Simulation summary

formula & symmetry & system & functional & remark & result \\
\hline
NaLaBiI & P4/mmm & - & LDA & - & calculated bandgap energy 0.00 eV \\
Mg2HfGeO6 & R3 & - & HSE06 & - & calculated bandgap energy 5.51 eV \\
SnGe4Si7 & Cm & +1.5% uniaxial strain along [010] & r2SCAN & - & electron effective mass m* 0.29 m₀ \\
alpha-tantalum hemicarbide & P$\bar{3}$m1 & -2.4% biaxial strain in the (0001) plane & r2SCAN & - & density of states at the Fermi energy 0.240 states/eV per atom \\
WSiO4 & I-4m2 & - & PBE & - & ρ 4.335 g/cm3; average nearest-neighbour interatomic distance 1.675 Å; cell parameter a 6.311 Å; c-axis lattice parameter 5.308 Å; average of the 4 shortest interatomic distances from the W site 1.877 Å \\
CdMnTe2 & P-3m1 & - & r2SCAN & not the ground state & net magnetization 1.25 μB/atom \\
PbCdSSe & P3m1 & - & r2SCAN & - & calculated bandgap energy 0.82 eV \\
InCl (indium(I) chloride) & - & 2D sheet, on the lattice of InBr & PBE & - & calculated minimum vertical band gap 2.865 eV \\
3R-MoS2 & R3m & - & GW (G0W0@PBE) & - & calculated bandgap energy 1.10 eV \\
Li2VTe2 & P-4m2 & - & PBE & - & ΔE$_{f}$ -0.55 eV atom⁻¹ \\
InNbS2Se2 & Pm & - & PBE+rVV10L & - & average DOS within approximately ±0.2 eV of the Fermi level 0.263 states/eV per atom \\
Co$_{5}$O$_{8}$Sb & R$\bar{3}$m & - & r2SCAN & - & net magnetization 0.15 μB/atom \\
C$_{5}$VZr$_{4}$ & R$\bar{3}$m & -1.5% biaxial strain in the (0001) plane & PBEsol & - & cell parameter a 3.189 Å; c-axis lattice parameter 39.74 Å; ρ 6.775 g/cm3; average nearest-neighbour interatomic distance 2.255 Å; shortest V–neighbor distance in the first coordination shell 2.156 Å; distance from vanadium to the furthest atom in its first coordination sphere 2.156 Å \\
InMg$_{5}$ & P$\bar{6}$2m & -0.75% uniaxial strain along [0001] & PBE & - & cell parameter a 5.570 Å; c-axis lattice parameter 5.114 Å; ρ 2.856 g/cm3; average nearest-neighbour interatomic distance 3.160 Å; shortest In–neighbor distance in the first coordination shell 3.161 Å; distance from indium to the furthest atom in its first coordination sphere 3.216 Å \\
C$_{6}$Si$_{5}$Ta & Pm & - & GFN1-xTB (tight binding) & - & average DOS within approximately ±0.4 eV of the Fermi level 0.234 states/eV per atom; modulus of rigidity (Hill average) 99.61 GPa; Hill-averaged Young's modulus 254.1 GPa \\
SSeZr & - & 2D sheet & WC & doubtful & E$_{vac}$ − E$_{CBM}$ 5.10 eV \\